atomic Br adsorbed on Mo(111) was studied in detailed balance with unit sticking on optB88-vdW//rev-vdW-DF2 (remark: the same calculation in rev-vdW-DF2 missed its lab check on binding energies), where its lg(k_des/s⁻¹) at T = 200 °C equals -29.0, its lg(k_des/s⁻¹) at T = 300 °C equals -21.6 and its lg(k_des/s⁻¹) at T = 400 °C equals -16.3.